Crystal  Space group  Theory  Remark  Highest zone-center phonon [cm-1]
InOBr  Pmmn  PET-OMat-S+D3(BJ) (machine-learned potential)  without LO-TO splitting  604